{"formula": "AlAuSeS", "sg": "Pma2", "xc": "r2SCAN+D3(BJ)", "effective mass of electrons [mₑ]": 0.43}
{"formula": "SrBaPF", "sg": "P4/nmm", "xc": "EV93", "effective mass of electrons [mₑ]": 0.74}
{"formula": "Ca2BrCl7", "sg": "P1", "xc": "optB88-vdW", "remark": "doubtful", "effective mass of electrons [mₑ]": 1.14}
{"formula": "Ba2ScO3Cl", "sg": "P4/nmm", "xc": "r2SCAN+D3(BJ)", "effective mass of electrons [mₑ]": 0.58}
{"formula": "Al4ScCuO8", "sg": "R3m", "xc": "r2SCAN+D3(BJ)", "effective mass of electrons [mₑ]": 0.47}
{"formula": "CuHg2ScSe4", "sg": "I-4", "xc": "HSE06", "effective mass of electrons [mₑ]": 0.26}
{"formula": "Lu4Te3SeS3", "sg": "C2", "xc": "r2SCAN", "remark": "doubtful", "effective mass of electrons [mₑ]": 0.37}
{"formula": "Sn2GeSiO8", "sg": "Cmmm", "xc": "r2SCAN", "effective mass of electrons [mₑ]": 0.26}
{"formula": "Cd2PbSeTe2", "sg": "Cm", "xc": "PBEsol", "effective mass of electrons [mₑ]": 0.32}
{"formula": "InYSe3", "sg": "Pnma", "xc": "PBEsol", "effective mass of electrons [mₑ]": 0.34}
{"formula": "Rb2TaNbO6", "sg": "R3m", "xc": "TASK", "effective mass of electrons [mₑ]": 0.67}
{"formula": "SrBaC4", "sg": "P-1", "xc": "PBEsol", "effective mass of electrons [mₑ]": 0.54}